{"formula": "Cu7In", "sg": "Fm-3m", "xc": "PET-MAD-S 1.6 (machine-learned potential)", "longitudinal wave velocity of the polycrystalline aggregate [km s⁻¹]": 4.616, "transverse elastic wave velocity in the polycrystal [km s⁻¹]": 2.420, "Debye temperature ΘD from the average sound velocity [K]": 345.5}
{"formula": "LaSc2In2N5", "sg": "Imm2", "case": "on the lattice of YSc2In2N5", "xc": "HISS+SOC", "theoretical energy gap [eV]": 2.2}